| formula | case | method | remark | initial-state O 1s binding-energy shift (relative to its element's mean in the defect-free film) [eV] | initial-state O 1s binding-energy shift (relative to the same atom without the defect) [eV] |
|---|---|---|---|---|---|
| amorphous InGaZnO4 cooled from the melt at 270 K/ps | O atom (bonded to 2 In and 1 Ga; 3.09 Å from the defect) at an O vacancy (charge 0; the missing O was bonded to 1 In and 2 Ga; nearest metals Ga at 1.4 Å, Ga at 1.5 Å, In at 2.3 Å, In at 3.3 Å and In at 3.7 Å) | r²SCAN | not checked against measurements; a learned potential made the glass; includes a lasting rearrangement of the glass; with the core hole its sign may differ | -0.24 | -0.08 |
| amorphous indium gallium zinc oxide with an atomic ratio of In:Ga:Zn = 2:1:2 | O atom (bonded to 2 In and 1 Ga; 3.25 Å from the defect) at an O vacancy holding one H (charge +1; as H on metal; the missing O was bonded to 2 In, 1 Ga and 1 Zn; nearest metals Zn at 1.9 Å, In at 2.2 Å, Ga at 2.4 Å, In at 2.6 Å and Zn at 3.1 Å) | r²SCAN | not checked against measurements; a learned potential made the glass; without the cell's charged background, about 0.2 eV higher per unit of positive charge; with the core hole its sign may differ | -0.35 | 0.10 |
| amorphous indium gallium zinc oxide with an atomic ratio of In:Ga:Zn = 5:1:3 | O atom (bonded to 3 In and 1 Ga; to 2 In and 1 Ga without the defect; 2.70 Å from the defect) at an O vacancy (charge +2; the missing O was bonded to 3 In and 1 Ga; nearest metals In at 2.3 Å, In at 2.3 Å, Ga at 2.5 Å, In at 2.6 Å and In at 3.4 Å) | r²SCAN | not checked against measurements; a learned potential made the glass; without the cell's charged background, about 0.2 eV higher per unit of positive charge; with the core hole its sign may differ | 0.22 | 0.27 |
| amorphous In-Ga oxide (In:Ga = 1:5) | O atom (bonded to 3 Ga; to 4 Ga without the defect; 3.15 Å from the defect) at an O vacancy holding two H (charge 0; as two H on metals; the missing O was bonded to 1 In and 3 Ga; nearest metals Ga at 2.1 Å, Ga at 2.1 Å, In at 2.3 Å, Ga at 2.8 Å and In at 3.5 Å) | r²SCAN | not checked against measurements; a learned potential made the glass; with the core hole its sign may differ | 0.32 | -0.34 |
| amorphous In-Ga-Zn oxide (In:Ga:Zn = 10:1:1) | O atom (bonded to 2 In and 1 Ga; 3.94 Å from the defect) at an O vacancy holding one H (charge -1; as H on metal; the missing O was bonded to 3 In; nearest metals In at 2.1 Å, In at 2.2 Å, In at 2.3 Å, In at 2.6 Å and In at 3.6 Å) | r²SCAN | not checked against measurements; a learned potential made the glass; it may ionize in a larger cell; metals trap two of the electrons, and in HSE06 such forms are almost never as stable as charge +1; without the cell's charged background, about 0.2 eV higher per unit of positive charge; with the core hole its sign may differ | -0.31 | 0.18 |
| amorphous indium gallium zinc oxide with an atomic ratio of In:Ga:Zn = 1:3:2 | O atom (bonded to 1 In and 2 Ga; 1.66 Å from the defect) at interstitial H (charge +1; as a hydroxyl; nearest metals Ga at 2.4 Å, Ga at 2.5 Å, Ga at 2.5 Å, Ga at 2.7 Å and In at 3.2 Å) | r²SCAN | not checked against measurements; a learned potential made the glass; without the cell's charged background, about 0.2 eV higher per unit of positive charge; with the core hole its sign may differ | 0.51 | 0.39 |
| amorphous indium gallium zinc oxide with an atomic ratio of In:Ga:Zn = 4:2:3 | O atom (bonded to 3 In and 1 Zn; 2.97 Å from the defect) at an O vacancy holding one H (charge -1; as H on metal; the missing O was bonded to 1 In, 1 Ga and 2 Zn; nearest metals Zn at 1.6 Å, In at 2.0 Å, In at 2.2 Å, Zn at 2.3 Å and Ga at 3.0 Å) | r²SCAN | not checked against measurements; a learned potential made the glass; it may ionize in a larger cell; metals trap two of the electrons, and in HSE06 such forms are almost never as stable as charge +1; without the cell's charged background, about 0.2 eV higher per unit of positive charge; with the core hole its sign may differ | 0.24 | 0.14 |
| amorphous indium gallium zinc oxide with an atomic ratio of In:Ga:Zn = 1:3:6 | O atom (bonded to 1 Ga and 3 Zn; 3.28 Å from the defect) at an O vacancy (charge 0; the missing O was bonded to 4 Zn; nearest metals Zn at 1.6 Å, Zn at 1.7 Å, Zn at 1.8 Å, Zn at 1.9 Å and Zn at 2.7 Å) | r²SCAN | not checked against measurements; a learned potential made the glass; with the core hole its sign may differ | 0.20 | -0.03 |
| a-In-Ga-O (cation ratio In:Ga = 1:1) | O atom (bonded to 1 In and 2 Ga; to 1 In and 3 Ga without the defect; 2.02 Å from the defect) at an O vacancy (charge +2; the missing O was bonded to 1 In and 2 Ga; nearest metals Ga at 1.9 Å, In at 2.5 Å, Ga at 2.7 Å, In at 3.4 Å and Ga at 3.5 Å) | r²SCAN | not checked against measurements; a learned potential made the glass; includes a lasting rearrangement of the glass; without the cell's charged background, about 0.2 eV higher per unit of positive charge; with the core hole its sign may differ | -0.13 | -0.41 |
| amorphous indium gallium zinc oxide with an atomic ratio of In:Ga:Zn = 1:2:1 | O atom (bonded to 2 In and 1 Ga; 3.22 Å from the defect) at an O vacancy (charge 0; the missing O was bonded to 3 In; nearest metals In at 1.8 Å, In at 2.0 Å, In at 2.6 Å, Ga at 3.4 Å and Ga at 4.0 Å) | r²SCAN | not checked against measurements; a learned potential made the glass; includes a lasting rearrangement of the glass; with the core hole its sign may differ | -0.27 | 0.03 |
| amorphous In-Ga-Zn oxide (In:Ga:Zn = 1:1:2) | O atom (neighbours Ga at 1.81 Å (which has 4 O), In at 2.13 Å (5 O), In at 2.19 Å (5 O); 2.43 Å from the defect) at interstitial H (charge -1; as H on metal; nearest metals In at 1.8 Å, In at 2.0 Å, In at 2.9 Å, Zn at 3.0 Å and Zn at 3.0 Å) | r²SCAN | not checked against measurements; a learned potential made the glass; usually not the lowest form at this charge; includes a lasting rearrangement of the glass; without the cell's charged background, about 0.2 eV higher per unit of positive charge; with the core hole its sign may differ | -0.45 | -0.58 |
| a-In-Zn-O (cation ratio In:Zn = 2:1) | O atom (bonded to 4 In; 3.82 Å from the defect) at an O vacancy (charge +2; the missing O was bonded to 3 In; nearest metals In at 2.2 Å, In at 2.4 Å, In at 2.6 Å, In at 3.2 Å and Zn at 3.3 Å) | r²SCAN | not checked against measurements; a learned potential made the glass; without the cell's charged background, about 0.2 eV higher per unit of positive charge; with the core hole its sign may differ | -0.05 | -0.05 |
| amorphous In-Ga-Zn oxide (In:Ga:Zn = 3:2:1) | O atom (bonded to 1 In, 1 Ga and 1 Zn; 2.74 Å from the defect) at an O vacancy (charge 0; the missing O was bonded to 2 In and 1 Zn; nearest metals In at 1.6 Å, In at 2.3 Å, Ga at 2.8 Å, Zn at 2.9 Å and Ga at 3.4 Å) | r²SCAN | not checked against measurements; a learned potential made the glass; with the core hole its sign may differ | -0.17 | 0.48 |
| amorphous Ga2O3 | O atom (bonded to 3 Ga; 3.07 Å from the defect) at an O vacancy holding one H (charge -1; as H on metal; the missing O was bonded to 4 Ga; nearest metals Ga at 1.9 Å, Ga at 2.1 Å, Ga at 2.2 Å, Ga at 2.3 Å and Ga at 3.2 Å) | r²SCAN | not checked against measurements; a learned potential made the glass; metals trap two of the electrons, and in HSE06 such forms are almost never as stable as charge +1; without the cell's charged background, about 0.2 eV higher per unit of positive charge; with the core hole its sign may differ | -0.41 | -0.47 |
| amorphous indium gallium zinc oxide with an atomic ratio of In:Ga:Zn = 4:1:1 | O atom (bonded to 4 In; 2.94 Å from the defect) at an O vacancy holding one H (charge +1; as H on metal; the missing O was bonded to 2 In and 1 Ga; nearest metals In at 2.0 Å, In at 2.2 Å, Ga at 2.9 Å, In at 3.3 Å and In at 3.9 Å) | r²SCAN | not checked against measurements; a learned potential made the glass; includes a lasting rearrangement of the glass; without the cell's charged background, about 0.2 eV higher per unit of positive charge; with the core hole its sign may differ | 0.75 | 0.06 |
| a-In-Zn-O (cation ratio In:Zn = 1:1) | O atom (bonded to 4 In; 3.95 Å from the defect) at interstitial H (charge -1; as a hydroxyl; nearest metals In at 2.6 Å, In at 2.6 Å, Zn at 2.7 Å, In at 2.7 Å and Zn at 2.7 Å) | r²SCAN | not checked against measurements; a learned potential made the glass; the structure isn't a minimum in HSE06; it may ionize in a larger cell; metals trap two of the electrons, and in HSE06 such forms are almost never as stable as charge +1; includes a lasting rearrangement of the glass; without the cell's charged background, about 0.2 eV higher per unit of positive charge; with the core hole its sign may differ | -0.07 | -0.81 |